Computed values

With PBE0-D3(BJ)//ωB97X-D3(BJ), we obtain for the gas-phase dissociation HfBr(NMe2)3 → Hf(NMe2)3 + Br (remark: not checked against measurements) a D_0 of 4.98 eV. Calculations on the gas-phase dissociation SeCl(NHMe) → Se(NHMe) + Cl with PBE0-D3(BJ)//ωB97X-D3(BJ) (remark: not checked against measurements) yield a D_0 of 2.60 eV. With PBE0-D3(BJ)//ωB97X-D3(BJ), we obtain for the gas-phase dissociation GaMe(NMe2)2 → Ga(NMe2)2 + CH3 (remark: not checked against measurements) a D_0 of 3.18 eV. Calculations on the gas-phase bond fission of MnI(CO)5 yielding Mn(CO)5 + I with ωB97M-V//ωB97X-D3(BJ) (remark: not checked against measurements) yield a D_0 of 2.37 eV. With PBE0-D3(BJ)//ωB97X-D3(BJ), we obtain for the gas-phase dissociation ZnEt2(NHMe2) → ZnEt2 + HNMe2 (remark: not checked against measurements) a D_0 of 0.43 eV. With B2GP-PLYP-D3(BJ)//ωB97X-D3(BJ), we obtain for the gas-phase bond fission of CHClI yielding CHI + Cl (remark: not checked against measurements; a ground state's spin is unsure) a D_0 of 3.73 eV. With ωB97M-V//ωB97X-D3(BJ), we obtain for the splitting of BiCl(g) into atomic bismuth and atomic chlorine (remark: not checked against measurements) a D_0 of 3.13 eV. Calculations on the gas-phase dissociation InMe2(OSiMe3) → InMe(OSiMe3) + CH3 with ωB97M-V//ωB97X-D3(BJ) (remark: not checked against measurements) yield a D_0 of 2.69 eV. Calculations on the gas-phase dissociation 4-MeOC6H4NH2 → C7H7O (SMILES COc1cc[c]cc1) + NH2 (parent molecule: 4-methoxyaniline) with PBE0-D3(BJ)//ωB97X-D3(BJ) (remark: not checked against measurements) yield a D_0 of 4.39 eV. With PBE0-D3(BJ)//ωB97X-D3(BJ), we obtain for the gas-phase dissociation Y(OMe)3 → Y(OMe)2 + OCH3 (remark: not checked against measurements) a D_0 of 4.48 eV. With r2SCAN-D4//ωB97X-D3(BJ), we obtain for the gas-phase bond fission of TiCl(NH2)2 yielding Ti(NH2)2 + Cl (remark: not checked against measurements) a D_0 of 5.12 eV. Calculations on the gas-phase bond fission of SnCl2(AsH3) yielding SnCl(AsH3) + Cl with r2SCAN-D4//ωB97X-D3(BJ) (remark: not checked against measurements) yield a D_0 of 3.97 eV. Calculations on bond scission in a free Zn(SH)2 molecule to form Zn(SH) and SH with PBE0-D3(BJ)//ωB97X-D3(BJ) (remark: not checked against measurements) yield a D_0 of 3.52 eV. Calculations on the gas-phase dissociation iPr-fmd → (CH3)2CHNCHNC(CH3)2 + H (parent molecule: the neutral radical of the N,N'-diisopropylformamidinato ligand) with CCSD(T)//ωB97X-D3(BJ) (remark: not checked against measurements) yield a D_0 of 1.40 eV. With ωB97M-V//ωB97X-D3(BJ), we obtain for the gas-phase dissociation Mo(NtBu)2Cl → Mo(NtBu)Cl + NtBu (remark: not checked against measurements) a D_0 of 4.31 eV. Calculations on the gas-phase dissociation SiMe(NH2)3 → Si(NH2)3 + CH3 with CCSD(T)//ωB97X-D3(BJ) (remark: not checked against measurements) yield a D_0 of 4.03 eV. With PBE0-D3(BJ)//ωB97X-D3(BJ), we obtain for the gas-phase dissociation HfCl3(SMe) → HfCl3 + SMe (remark: not checked against measurements) a D_0 of 3.82 eV. Calculations on the gas-phase dissociation AsPhCl2 → AsPhCl + Cl with PBE0-D3(BJ)//ωB97X-D3(BJ) (remark: not checked against measurements) yield a D_0 of 3.17 eV. Calculations on the gas-phase dissociation Mo(tBu)Cl5 → MoCl5 + tBu with ωB97M-V//ωB97X-D3(BJ) (remark: not checked against measurements; the neutral has a lower form) yield a D_0 of 0.07 eV. Calculations on bond scission in a free SnH(NH2)2 molecule to form SnH(NH2) and NH2 with r2SCAN-D4//ωB97X-D3(BJ) (remark: not checked against measurements) yield a D_0 of 1.61 eV. Calculations on the gas-phase dissociation BCl2(PH3) → BCl2 + PH3 with B2GP-PLYP-D3(BJ)//ωB97X-D3(BJ) (remark: not checked against measurements) yield a D_0 of 0.87 eV. With CCSD(T)//ωB97X-D3(BJ), we obtain for the gas-phase bond fission of AlCl2(NC4H8) yielding AlCl(NC4H8) + Cl (ligand: pyrrolidino) (remark: not checked against measurements) a D_0 of 5.11 eV. With PBE0-D3(BJ)//ωB97X-D3(BJ), we obtain for the gas-phase bond fission of BH3(OH2) yielding BH2(OH2) + H (remark: not checked against measurements) a D_0 of 4.20 eV. Calculations on the gas-phase dissociation MgCp(SMe) → Mg(SMe) + Cp with PBE0-D3(BJ)//ωB97X-D3(BJ) (remark: not checked against measurements) yield a D_0 of 3.43 eV. Calculations on the gas-phase bond fission of Si(SiCl3)Cl2 yielding Si(SiCl3)Cl + Cl with PBE0-D3(BJ)//ωB97X-D3(BJ) (remark: not checked against measurements) yield a D_0 of 3.61 eV. With ωB97M-V//ωB97X-D3(BJ), we obtain for the gas-phase dissociation ZnH(SH) → ZnH + SH (remark: not checked against measurements) a D_0 of 3.68 eV. With PBE0-D3(BJ)//ωB97X-D3(BJ), we obtain for the gas-phase dissociation MoF5(SMe) → MoF5 + SMe (remark: not checked against measurements) a D_0 of 1.32 eV. Calculations on bond scission in a free Mo(CO)2(NO) molecule to form Mo(CO)(NO) and CO with CCSD(T)//ωB97X-D3(BJ) (remark: not checked against measurements; some of this molecule's thresholds have a large triples correction; spin-contaminated; a ground state's spin is unsure) yield a D_0 of 1.54 eV. With B2GP-PLYP-D3(BJ)//ωB97X-D3(BJ), we obtain for the gas-phase dissociation Ru(chd)(CO) → Ru(chd) + CO (chd: 1,3-cyclohexadiene) (remark: not checked against measurements) a D_0 of 2.52 eV. Calculations on the gas-phase dissociation MgCl(OEt) → MgCl + OEt with B2GP-PLYP-D3(BJ)//ωB97X-D3(BJ) (remark: not checked against measurements; a structure keeps a stray imaginary mode) yield a D_0 of 4.02 eV. With PBE0-D3(BJ)//ωB97X-D3(BJ), we obtain for the gas-phase dissociation AlH2(nBu) → AlH(nBu) + H (remark: not checked against measurements) a D_0 of 3.40 eV. Calculations on the gas-phase bond fission of CHF2Cl yielding CF2Cl + H with ωB97M-V//ωB97X-D3(BJ) (remark: not checked against measurements) yield a D_0 of 4.31 eV.